DFT results

r²SCAN run on Sc₂OSe₂ (C2/m, monoclinic) finished: magnetic moment = 0.0 μ_B/atom
r²SCAN run on Ga₆Li₅ (Cmmm, orthorhombic) finished: E_p,mid/E_p,max of the three principal plasma energies = 0.74, fraction of incident solar radiation absorbed by a flat surface = 33 %, light transmittance τ_v of a layer of thickness 10 nm under daylight illumination = 24.7 %, −Re(ε)/Im(ε) at a wavelength of 555 nm = 0.09, R(555 nm) = 61 %, difference in %R between polarizations (λ = 555 nm) = 37 points
r²SCAN run on Ba2ZnGe2O7 (P-421m) finished: κ_ph,a (300 K, r2SCAN BTE) = 2.46 W/m-K, b-axis κ_l at T = 300 K obtained by solving the BTE with the r²SCAN functional = 2.46 W/m-K, κ_L along c at 300 K (r2SCAN-BTE) = 1.98 W/m-K, phonon mean free path at 50% cumulative lattice thermal conductivity at 300 K (BTE, r2SCAN) = 42.7 nm, Tr(κ_L)/3 of the isotopically pure material at 300 K (BTE, r2SCAN functional) = 2.32 W/m-K, proportion of heat-carrying phonon scattering due to four-phonon interactions in an r2SCAN BTE calculation at 300 K = 11.0 %
r²SCAN run on GaSr₆N₅ (P6₃/mcm, hexagonal) finished: clamped-ion permittivity ε_∞ computed with the r2SCAN functional = 5.39
r2SCAN+rVV10 run on HgMg₂S₃ (Cmc2₁, orthorhombic), temperature: 300 finished: κ_L along c at 300 K (r2SCAN-BTE) = 2.88 W/m-K
r2SCAN+rVV10 run on Na2Sn2Bi (Cmmm) finished: shear modulus μ = 11 GPa, Young's modulus of elasticity = 30 GPa
r²SCAN run on Ag2GaBS4 (I-4) finished: density ρ = 4.69 g/cc, signed distance to the hull of all other phases (positive above) = 22 meV/atom, atomization energy per atom = 3.79 eV/atom
r2SCAN+U run on Cu₂RaO₃ (Cmmm, orthorhombic) finished: shear modulus μ = 43 GPa, Young's modulus of elasticity = 111 GPa
HSE run on wurtzite MgSe finished: calculated lowest direct bandgap = 3.69 eV, calculated band gap including spin-orbit coupling = 3.58 eV [expt.: MgSe (zincblende, F-43m): band gap 4.0 eV]
r²SCAN run on Mn₃NiY₄O₁₂ (P1̄, triclinic) (remark: without scattering by electrons or spins) finished: κ_ph,a (300 K, r2SCAN BTE) = 6.25 W/m-K, b-axis κ_l at T = 300 K obtained by solving the BTE with the r²SCAN functional = 5.67 W/m-K, κ_L along c at 300 K (r2SCAN-BTE) = 6.05 W/m-K, Tr(κ_L)/3 of the isotopically pure material at 300 K (BTE, r2SCAN functional) = 6.00 W/m-K, r2SCAN Boltzmann-transport lattice thermal conductivity κ_l along the best-conducting direction at 300 K = 6.28 W/m-K
Boltzmann equation in the hybrid HSE06 run on AgCuGa2Te2S2 (C2), temperature: 300 finished: average lattice thermal conductivity at 300 K from the Boltzmann transport equation (HSE06) = 1.31 W/m-K, LTC in the most thermally resistive direction at 300 K from the phonon Boltzmann equation at the HSE06 level = 1.17 W/m-K, max/min LTC anisotropy at 300 K (DFT-HSE06 + BTE) = 1.28, average phonon linewidth as a percentage of frequency at 300 K from a BTE calculation at the HSE06 level = 5.36 %, fractional contribution of the wave-like channel to κ_ph at T = 300 K (BTE, HSE06 force constants) = 9.62 %
r2SCAN+rVV10 run on VTaO₅ (Pnma, orthorhombic) finished: ΔH_f = -2.8 eV/atom
r2SCAN+U run on CoZnSi₂O₆ (C2/c, monoclinic) (remark: without LO-TO splitting) finished: ω_max(Γ) = 1062 cm-1
r²SCAN run on Sn₃SiO₈ (Immm, orthorhombic) finished: V/N = 11 Å3/atom
r²SCAN run on MoScSi (Pnma, orthorhombic) finished: V/N = 17 Å3/atom
r²SCAN run on NaCl-type ScSe finished: r2SCAN resistivity of a square wire of width 8 nm at 300 K = 62.6 μΩ cm